At the rev-vdW-DF2 level, a single Zn adatom on α-cristobalite SiO2(101) with 4.9 single silanols per nm² (not reacted with the substrate) (remark: the same calculation in r2SCAN+rVV10 missed its lab check) shows an atomic binding energy to the surface, referenced to the atom in vacuum (positive if bound) of 0.12 eV.